Calculated properties

According to phonons at Γ and the response to a field (r2SCAN+rVV10), BiB3O3S3 (R3) (temperature: 300, carriers: electrons, doping: 19) has an AMSET input static dielectric constant ε0 of 9.5 and an effective polar optical phonon energy of 29 meV.